Simulation summary

compound	symmetry	case	functional	remark	E_surf [J/m²]
B2Ta2V	P4/mbm	(201) slab	r²SCAN	-	3.4
La2LuN7Th4	P1	(1-12) slab	r²SCAN	-	1.1
CoGa4N5	P3m1	(0001) slab, without spin polarization	PBEsol	-	1.2
Ag3SnGe3SiP6	Cm	(011) surface	r2SCAN+rVV10	may be polar	1.1
BMo2	I4/m	(332) slab	r²SCAN	-	3.3
Al4Zr5	P63/mcm	(10-10) slab	r²SCAN	-	1.7
Cu2O11Pa4	C2/c	(110) slab	r2SCAN+U	-	1.0
cubic GeTe	Fm-3m	(311) slab	r²SCAN	perhaps lowered by a distortion	0.2
AlAsGe2Si2	P3m1	(11-23) slab	r²SCAN	may be polar	1.3
MgNi3O7	P-1	(1-32) slab, without spin polarization	r²SCAN	-	1.3
SnSb4As3	R3m	(20-25) surface	r²SCAN	-	0.3
BaV4O11	Cmc21	(110) surface	r2SCAN+U	-	0.1
Na4O3Zn	Cc	(310) slab	r²SCAN	-	0.7
S8SrTiTl5V	P21	(20-1) slab	r2SCAN+rVV10	-	0.4
AlC3LiSi2	Cmc21	(310) slab	r²SCAN	-	1.8
tetragonal Mo5Si3	-	(301) slab	r²SCAN	-	2.6